First-principles data

We ran HISS on an As dangling bond with one As, one Ga and one In back-bond near the Al2O3/As-terminated In0.5Ga0.5As(001) interface (in the In0.5Ga0.5As layer, 1.3 Å from its lower arsenic-terminated (001) boundary with Al2O3 (interface 2)) (remark: one site in one model; a metastable level in HSE06; the defect moves or rebonds away from this site; the same calculation in HSE06 failed its lab check on Si and SiC) and found that its Fermi level position above the In0.5Ga0.5As VBM where the stable charge state changes between +1 and 0 is 0.05 eV.